Simulation summary

At the GW (G0W0@r2SCAN) level, La$_3$FeO$_6$ (lanthanum iron oxide) (Cmc2$_1$, no. 36) shows a theoretical electronic band gap of 4.5 eV.

At the DFT-PBEsol level, WNi intermetallic (Pmma, no. 51) shows a V/N of 13 Å3/atom.

According to hybrid DFT (HSE06), Ta$_4$CoFe$_3$ intermetallic (P4/mmm, no. 123) has a net magnetic moment μ of 0.6 μ_B/atom.

At the DFT-PBEsol level, SrCoNi3O8 (R-3m) shows a V/N of 12 Å3/atom.

According to DFT-PBEsol, K$_2$ScTlI$_6$ (potassium scandium thallium iodide) (R3, no. 146) has a ΔE$_f$ of -1.4 eV atom⁻¹.

Experiment gives AgAlS2 (chalcopyrite, I-42d) a refractive index of 2.3. At the SCAN level, AgAlS2 (R3m) shows an onset of the high-absorption region (α ≥ 10/μm) of 3.190 eV, a reflectance (589 nm) of 23.43 %, an optical constant n at 589 nm of 2.876, a k at 589 nm of 0.002, an optical constant n at 193 nm of 2.830 and a k at 193 nm of 1.857.

At the DFT-PBEsol level, HfZrNi$_2$Ge$_2$ (hafnium zirconium nickel germanide) (Pmn2$_1$, no. 31) (remark: doubtful: the average over energy may be far from the value at the Fermi level itself, and can even change the other way) shows a N(E) within ~0.4 eV of E$_F$ of 0.440 states/eV per atom.

According to MACE-MPA-0 (machine-learned potential), SrCaNb$_2$O$_6$ (strontium calcium niobium oxide) (P4/mmm, no. 123) has a stiffness matrix element C44 of 41.42 GPa, a Poisson's ratio (Hill) of 0.333, a longitudinal acoustic velocity (polycrystalline average) of 7.314 km s⁻¹, an aggregate shear-wave velocity V$_S$ of 3.660 km s⁻¹ and a Debye temperature Θ$_D$ from the average sound velocity of 515.0 K.

According to DFT (r2SCAN), CaRuCoO$_6$ (calcium ruthenium cobalt oxide) (P-31m, no. 162) has a N(E) within ~0.4 eV of E$_F$ of 0.416 states/eV per atom, a spin polarization ratio near the Fermi energy of -25.14 % and a largest local magnetic moment (spin contribution) of 1.929 Bohr magnetons.

According to mBEEF, In$_3$Al$_2$Sb$_4$As (Imm2, no. 44) has an electron band mass of 0.04 m0.

According to vdW-DF-C09, Pt$_5$Zn intermetallic (P4/mmm, no. 123) has a theoretical electronic band gap of 0.0 eV.

According to DFT (r2SCAN), CoPt4 (I4/mmm) (no spin) has a N(E) within ~0.4 eV of E$_F$ of 1.535 states/eV per atom.